Calculated properties

When K$_2$MnS$_2$ in Ibam (uniaxial [100] strain of -0.75%) is calculated with DFT (PBEsol), the magnetic moment is 1.0 μB per atom.

When copper(I) hexafluoroantimonate (CuSbF$_6$) in R$\bar{3}$ is calculated with r2SCAN meta-GGA, the magnetic moment is 0.0 μB per atom.

When CoCu$_4$ in P4$_2$/m (constrained to the PdCu$_4$ lattice) is calculated with DFT (PBEsol), the magnetic moment is 0.3 μB per atom.

We ran HSE06 hybrid DFT on Cs$_2$CaMn$_2$Te$_4$ in C2/m (constrained to the Cs$_2$CaCd$_2$Te$_4$ lattice) and found that its magnetic moment is 1.1 μB per atom.

We ran DFT (PBEsol) on CoAl$_4$Ni$_2$Cu in P4mm and found that its magnetic moment is 0.1 μB per atom.

We ran HSE06 hybrid DFT on NbCoSe$_2$ in P$\bar{4}$m2 ((001) in-plane biaxial strain of +2.4%) and found that its magnetic moment is 0.1 μB per atom.

When Sc$_4$CoAg$_3$ in P4/mmm (uniaxial [001] strain of +2.4%) is calculated with r2SCAN meta-GGA, the magnetic moment is 0.1 μB per atom.

When SrMnIn$_3$ in Pm$\bar{3}$m (uniaxial [001] strain of -1%) is calculated with HLE16, the magnetic moment is 0.0 μB per atom.